## Ni4ZnAl3 (P4/mmm), (110) surface, 8.1 Å film
HSE12 results
remark: doubtful: it includes the strain energy of another functional's geometry
surface energy γ: 1.74 J/m^2

## Nb5S2 (I4/mmm), (110) surface, 9.5 Å film
DFT (r2SCAN) results
WF: 4.09 eV

## SnGe4S4Te (R3m), (11-20) surface, 5.8 Å film
DFT (r2SCAN) results
electron affinity: 4.12 eV

## LaMn2NSi (100) (Cmcm), 3.8 Å film
r2SCAN+SOC results
remark: not the ground state
density of electronic states g(E) within roughly 0.2 eV on either side of the Fermi level: 0.686 states/eV per atom
largest on-site spin moment: 2.901 Bohr magnetons
largest magnitude of the atomic orbital moment μL: 0.011 Bohr magnetons

## Ni5Si3 (P63/mcm), neutral Si vacancy, 32-atom cell, Ni-rich
hybrid DFT (HSE06) results
remark: doubtful: it includes the strain energy of another functional's geometry
defect formation enthalpy ΔHf: 0.79 eV

## FeTi4Zn (P4/mmm)
DFT (PBEsol) results
density of electronic states g(E) within roughly 0.2 eV on either side of the Fermi level: 0.687 states/eV per atom
Voigt–Reuss–Hill shear modulus: 61.77 GPa
isotropic Young's modulus in the Voigt–Reuss–Hill (VRH) scheme: 161.6 GPa
single-crystal elastic constant C11: 252.1 GPa
single-crystal elastic constant C12: 77.05 GPa
single-crystal elastic constant C13: 111.5 GPa

## Ca2YAg (P4mm)
r2SCAN+SOC results
density of electronic states g(E) within roughly 0.2 eV on either side of the Fermi level: 0.976 states/eV per atom
average band velocity magnitude at EF: 2.895 10⁵ m/s

## GaInNa2Se4 (100) (I-4), 6.7 Å film
DFT (PBEsol) results
surface energy γ: 0.41 J/m^2